Computed values

Ti diffusion along the Σ11 (113)[1-10] symmetric tilt grain boundary in bcc Mo / DFT (r2SCAN) (remark: this method missed its lab check) / segregation energy, E_seg, with respect to the most stable bulk site in Mo (negative for attraction): -0.27 eV